Simulation summary

Sn6Ru4Y (I-42m, #121), In incorporated on the Sn sublattice (In_Sn) (site 1 of 2), substituted fraction x = 1/18 by HSE06 -> density of states within about 0.4 eV of the Fermi level 0.504 states/eV per atom
Sn3Ir4La2Sb (C222, #21) by r²SCAN -> density of states within about 0.4 eV of the Fermi level 0.455 states/eV per atom